pair of neutral Zn and Ge atoms in vacuum, lowest-energy state found, separate α and β spatial orbitals | scalar-relativistic r2SCAN | Nα − Nβ at R = 2 Å 2 | Nα − Nβ at R = 2.2 Å 2
pair of neutral Si and Nb atoms in vacuum, lowest-energy state found, separate α and β spatial orbitals | scalar-relativistic ωB97M-V (remark: unlike r2SCAN's) | Nα − Nβ at R = 1.5 Å 1 | Nα − Nβ at R = 1.6 Å 1
pair of neutral Al and Cu atoms in vacuum, lowest-energy state found, separate α and β spatial orbitals | scalar-relativistic Hartree-Fock (remark: unlike r2SCAN's) | Nα − Nβ at R = 0.8 Å 4 | Nα − Nβ at R = 1.5 Å 2 | Nα − Nβ at R = 1.6 Å 2 | Nα − Nβ at R = 1.8 Å 2 | Nα − Nβ at R = 2 Å 2
pair of neutral Sc and Rb atoms in vacuum, lowest-energy state found, separate α and β spatial orbitals | scalar-relativistic r2SCAN | Nα − Nβ at R = 1.3 Å 2 | Nα − Nβ at R = 1.4 Å 2 | Nα − Nβ at R = 1.5 Å 2 | Nα − Nβ at R = 1.6 Å 2 | Nα − Nβ at R = 1.8 Å 2 | Nα − Nβ at R = 2 Å 2
pair of neutral Cu and I atoms in vacuum, lowest-energy state found, separate α and β spatial orbitals | scalar-relativistic r2SCAN | Nα − Nβ at R = 0.3 Å 0.00 | Nα − Nβ at R = 0.35 Å 2 | Nα − Nβ at R = 0.45 Å 2 | Nα − Nβ at R = 0.5 Å 2 | Nα − Nβ at R = 0.6 Å 2 | Nα − Nβ at R = 0.8 Å 0.00
pair of neutral P and Nb atoms in vacuum, lowest-energy state found, separate α and β spatial orbitals | scalar-relativistic r2SCAN | Nα − Nβ at R = 0.2 Å 0.00 | Nα − Nβ at R = 0.25 Å 2 | Nα − Nβ at R = 0.3 Å 2 | Nα − Nβ at R = 0.35 Å 2 | Nα − Nβ at R = 0.4 Å 2 | Nα − Nβ at R = 0.45 Å 0.00
pair of neutral N and Hf atoms in vacuum, lowest-energy state found, separate α and β spatial orbitals | scalar-relativistic Hartree-Fock (remark: unlike r2SCAN's) | Nα − Nβ at R = 0.4 Å 3 | Nα − Nβ at R = 0.9 Å 3
pair of neutral Co and Pd atoms in vacuum, lowest-energy state found, separate α and β spatial orbitals | scalar-relativistic r2SCAN | Nα − Nβ at R = 0.7 Å 3 | Nα − Nβ at R = 0.8 Å 3 | Nα − Nβ at R = 0.9 Å 3 | Nα − Nβ at R = 1 Å 3 | Nα − Nβ at R = 1.1 Å 3 | Nα − Nβ at R = 1.2 Å 3
pair of neutral Li and As atoms in vacuum, lowest-energy state found, separate α and β spatial orbitals | scalar-relativistic Hartree-Fock (remark: unlike r2SCAN's) | Nα − Nβ at R = 1.4 Å 2
pair of neutral Ni and Ge atoms in vacuum, lowest-energy state found, separate α and β spatial orbitals | scalar-relativistic LDA (remark: unlike r2SCAN's) | Nα − Nβ at R = 0.4 Å 0.00 | Nα − Nβ at R = 0.8 Å 0.00 | Nα − Nβ at R = 1.3 Å 0.00
pair of neutral He and Os atoms in vacuum, lowest-energy state found, separate α and β spatial orbitals | scalar-relativistic CCSD(T) (remark: unlike r2SCAN's) | Nα − Nβ at R = 0.35 Å 2 | Nα − Nβ at R = 0.4 Å 2 | Nα − Nβ at R = 0.45 Å 2 | Nα − Nβ at R = 0.5 Å 2 | Nα − Nβ at R = 0.6 Å 2 | Nα − Nβ at R = 0.7 Å 2
pair of neutral Al and Co atoms in vacuum, lowest-energy state found, separate α and β spatial orbitals | scalar-relativistic r2SCAN (remark: spin-contaminated, so the true ground state's may differ) | Nα − Nβ at R = 1 Å 0.00 | Nα − Nβ at R = 1.8 Å 2
pair of neutral Be and Nb atoms in vacuum, lowest-energy state found, separate α and β spatial orbitals | scalar-relativistic ωB97M-V (remark: unlike r2SCAN's) | Nα − Nβ at R = 0.4 Å 1 | Nα − Nβ at R = 1.6 Å 1
pair of neutral K and I atoms in vacuum, lowest-energy state found, separate α and β spatial orbitals | scalar-relativistic r2SCAN | Nα − Nβ at R = 0.7 Å 2 | Nα − Nβ at R = 0.8 Å 2 | Nα − Nβ at R = 0.9 Å 2 | Nα − Nβ at R = 1 Å 2 | Nα − Nβ at R = 1.1 Å 2 | Nα − Nβ at R = 1.2 Å 2
pair of neutral Sb and Ba atoms in vacuum, lowest-energy state found, separate α and β spatial orbitals | scalar-relativistic r2SCAN | Nα − Nβ at R = 0.8 Å 5 | Nα − Nβ at R = 1 Å 1 | Nα − Nβ at R = 1.1 Å 1 | Nα − Nβ at R = 1.2 Å 1 | Nα − Nβ at R = 1.3 Å 1 | Nα − Nβ at R = 1.4 Å 1
pair of neutral H and He atoms in vacuum, lowest-energy state found, separate α and β spatial orbitals | scalar-relativistic r2SCAN | Nα − Nβ at R = 0.25 Å 1 | Nα − Nβ at R = 0.3 Å 1 | Nα − Nβ at R = 0.35 Å 1 | Nα − Nβ at R = 0.4 Å 1 | Nα − Nβ at R = 0.45 Å 1 | Nα − Nβ at R = 0.5 Å 1
pair of neutral S and Co atoms in vacuum, lowest-energy state found, separate α and β spatial orbitals | scalar-relativistic Hartree-Fock (remark: unlike r2SCAN's) | Nα − Nβ at R = 0.35 Å 3
pair of neutral Br and Pt atoms in vacuum, lowest-energy state found, separate α and β spatial orbitals | scalar-relativistic r2SCAN | Nα − Nβ at R = 1.4 Å 1 | Nα − Nβ at R = 1.5 Å 1 | Nα − Nβ at R = 1.6 Å 1 | Nα − Nβ at R = 1.8 Å 1 | Nα − Nβ at R = 2 Å 1 | Nα − Nβ at R = 2.2 Å 1
pair of neutral C and Sn atoms in vacuum, lowest-energy state found, separate α and β spatial orbitals | scalar-relativistic LDA (remark: unlike r2SCAN's) | Nα − Nβ at R = 1.6 Å 0.00
pair of neutral Ne and Se atoms in vacuum, lowest-energy state found, separate α and β spatial orbitals | scalar-relativistic r2SCAN | Nα − Nβ at R = 1.1 Å 0.00 | Nα − Nβ at R = 1.2 Å 0.00 | Nα − Nβ at R = 1.3 Å 0.00 | Nα − Nβ at R = 1.4 Å 0.00 | Nα − Nβ at R = 1.5 Å 0.00 | Nα − Nβ at R = 1.6 Å 0.00
pair of neutral Sr atoms in vacuum, lowest-energy state found, separate α and β spatial orbitals | scalar-relativistic r2SCAN | Nα − Nβ at R = 0.8 Å 0.00 | Nα − Nβ at R = 0.9 Å 2 | Nα − Nβ at R = 1 Å 0.00 | Nα − Nβ at R = 1.1 Å 2 | Nα − Nβ at R = 1.5 Å 2 | Nα − Nβ at R = 1.6 Å 2
pair of neutral As atoms in vacuum, lowest-energy state found, separate α and β spatial orbitals | scalar-relativistic r2SCAN | Nα − Nβ at R = 0.6 Å 2 | Nα − Nβ at R = 0.7 Å 0.00 | Nα − Nβ at R = 0.8 Å 0.00 | Nα − Nβ at R = 0.9 Å 0.00 | Nα − Nβ at R = 1 Å 0.00 | Nα − Nβ at R = 1.1 Å 0.00
pair of neutral F and Xe atoms in vacuum, lowest-energy state found, separate α and β spatial orbitals | scalar-relativistic r2SCAN | Nα − Nβ at R = 1.1 Å 1 | Nα − Nβ at R = 1.2 Å 1 | Nα − Nβ at R = 1.3 Å 1 | Nα − Nβ at R = 1.4 Å 1 | Nα − Nβ at R = 1.5 Å 1 | Nα − Nβ at R = 1.6 Å 1
pair of neutral Ag and Os atoms in vacuum, lowest-energy state found, separate α and β spatial orbitals | scalar-relativistic CCSD(T) (remark: unlike r2SCAN's) | Nα − Nβ at R = 1.8 Å 5
pair of neutral K and Cd atoms in vacuum, lowest-energy state found, separate α and β spatial orbitals | scalar-relativistic r2SCAN | Nα − Nβ at R = 0.25 Å 1 | Nα − Nβ at R = 0.3 Å 1 | Nα − Nβ at R = 0.35 Å 1 | Nα − Nβ at R = 0.4 Å 1 | Nα − Nβ at R = 0.45 Å 1 | Nα − Nβ at R = 0.5 Å 3
pair of neutral Ne and Sc atoms in vacuum, lowest-energy state found, separate α and β spatial orbitals | scalar-relativistic r2SCAN | Nα − Nβ at R = 0.125 Å 1 | Nα − Nβ at R = 0.15 Å 1 | Nα − Nβ at R = 0.2 Å 1 | Nα − Nβ at R = 0.25 Å 1 | Nα − Nβ at R = 0.3 Å 1 | Nα − Nβ at R = 0.35 Å 1
pair of neutral Si and Cd atoms in vacuum, lowest-energy state found, separate α and β spatial orbitals | scalar-relativistic r2SCAN | Nα − Nβ at R = 1.8 Å 2 | Nα − Nβ at R = 2 Å 2 | Nα − Nβ at R = 2.2 Å 2 | Nα − Nβ at R = 2.4 Å 2
pair of neutral Mg and Ti atoms in vacuum, lowest-energy state found, separate α and β spatial orbitals | scalar-relativistic r2SCAN | Nα − Nβ at R = 0.15 Å 2 | Nα − Nβ at R = 0.2 Å 2 | Nα − Nβ at R = 0.25 Å 2 | Nα − Nβ at R = 0.3 Å 2 | Nα − Nβ at R = 0.35 Å 2 | Nα − Nβ at R = 0.4 Å 0.00
pair of neutral Na and Ga atoms in vacuum, lowest-energy state found, separate α and β spatial orbitals | scalar-relativistic r2SCAN | Nα − Nβ at R = 0.15 Å 0.00 | Nα − Nβ at R = 0.2 Å 0.00 | Nα − Nβ at R = 0.25 Å 2 | Nα − Nβ at R = 0.3 Å 2 | Nα − Nβ at R = 0.35 Å 2 | Nα − Nβ at R = 0.4 Å 2
an isolated pair of neutral As and Se atoms, lowest electronic state found, spin-unrestricted | scalar-relativistic r2SCAN | Nα − Nβ at R = 0.6 Å 3 | Nα − Nβ at R = 0.7 Å 1 | Nα − Nβ at R = 0.8 Å 1 | Nα − Nβ at R = 0.9 Å 1 | Nα − Nβ at R = 1 Å 1 | Nα − Nβ at R = 1.1 Å 1
pair of neutral Cs and Ta atoms in vacuum, lowest-energy state found, separate α and β spatial orbitals | scalar-relativistic ωB97M-V (remark: unlike r2SCAN's) | Nα − Nβ at R = 0.6 Å 2 | Nα − Nβ at R = 2.2 Å 4 | Nα − Nβ at R = 2.4 Å 4
pair of neutral Ca and Ga atoms in vacuum, lowest-energy state found, separate α and β spatial orbitals | scalar-relativistic MP2 (remark: unlike r2SCAN's) | Nα − Nβ at R = 1 Å 1 | Nα − Nβ at R = 1.6 Å 3 | Nα − Nβ at R = 2.6 Å 1